Calculated properties

monoclinic IrCu2Al3 in C2/m, Cd-on-Al substitution (Cd(Al)) (14-fold site), 1 of 12 replaced
functional: DFT (PBEsol)
substitution energy: 0.87 eV

WMoTe4 in P21/m, Se substituting for Te (site 3 of 4), 1 in 16
functional: PBE+D3(BJ)
substitution energy: -0.59 eV

Hf2Ti2NbN5 in R3m, Ta substituting for Nb, 1 in 4
functional: DFT (PBEsol)
substitution energy: 0.14 eV

tetragonal Ti2CN in P4/mmm, Sn-on-Ti substitution (Sn(Ti)) (next to 2 C and 4 N), 1 of 16 replaced
functional: r2SCAN meta-GGA
substitution energy: 6.39 eV

trigonal WMoSe2S2 in P3m1, Br-on-Se substitution (Br(Se)) (next to 3 W), 1 of 8 replaced
functional: SevenNet-0+D3(BJ) (machine-learned potential)
substitution energy: 0.49 eV

orthorhombic Na2LiGaAs2 in Cmce, Si-on-As substitution (Si(As)) (site 1 of 2), 1 of 8 replaced
functional: BLYP+D3
remark: doubtful: it includes the strain energy of another functional's geometry
substitution energy: 2.07 eV

orthorhombic Ta2NbWAl12 in Pmmm, Cd-on-Al substitution (Cd(Al)) (site 1 of 6), 1 of 24 replaced
functional: r2SCAN+SOC
remark: doubtful: it includes the strain energy of another functional's geometry
substitution energy: 0.86 eV

Ga3Al3N5P in P3m1, Zn substituting for Al (site 2 of 3), 1 in 9
functional: r2SCAN meta-GGA
substitution energy: 2.31 eV

Al4PAs2Sb in R3m, Te substituting for Sb, 1 in 4
functional: DFT (PBE)
remark: doubtful: it includes the strain energy of another functional's geometry
substitution energy: 0.14 eV

trigonal SnSi3Ge4 in P3m1, Al-on-Sn substitution (Al(Sn)), 1 of 4 replaced
functional: DFT (PBE)
remark: doubtful: it includes the strain energy of another functional's geometry
substitution energy: -0.42 eV

trigonal SnGeC2 in P3m1, Ga-on-Ge substitution (Ga(Ge)) (site 2 of 2), 1 of 8 replaced
functional: PBE+D3(BJ)
remark: doubtful: it includes the strain energy of another functional's geometry
substitution energy: 0.65 eV

Sn2GeSi in P3m1, P substituting for Si (next to 4 Sn), 1 in 8
functional: LAK
remark: doubtful: it includes the strain energy of another functional's geometry
substitution energy: 0.20 eV

B1 LiCl, Pb-on-Li substitution (Pb(Li)), 1 of 16 replaced
functional: DFT (PBEsol)
substitution energy: 5.27 eV

rhombohedral Ga4AlAs5 in R3m, Si-on-Ga substitution (Si(Ga)) (site 4 of 4), 1 of 16 replaced
functional: DFT (PBE)
substitution energy: 1.23 eV

tetragonal HfTiO4 in I-4m2, vanadium-on-Ti substitution, 1 of 5 replaced
functional: DFT (PBE)
remark: doubtful: it includes the strain energy of another functional's geometry
substitution energy: 2.66 eV

trigonal CdSiCTe in P3m1, Al-on-Si substitution (Al(Si)), 1 of 9 replaced
functional: PET-OMAD-S (machine-learned potential)
substitution energy: -0.39 eV